Computed values

tetragonal ordered TaW$_{0.5}$Mo$_{0.5}$ (P4/mmm) was studied in r2SCAN, where its ΔE$_f$ equals -0.1 eV/atom. Within MACE-MPA-0 (machine-learned potential), cubic Ni$_2$As (Fm$\bar{3}$m) is found to have a ΔE$_f$ of -0.2 eV/atom. Within HSE06, trigonal ordered In$_{0.5}$Ga$_{0.5}$P$_{0.75}$As$_{0.25}$ (P3m1) is found to have a ΔE$_f$ of -0.4 eV/atom. Within PBEsol, AgCuZnPbSe4 (I-4) is found to have a ΔE$_f$ of -0.3 eV/atom.